Computed values

compound & space group & functional & electronic density of states near the Fermi level (within about 0.4 eV) [states/eV per atom] \\
\hline
MgLa2CoCd & P4/mmm & mBEEF & 0.813 \\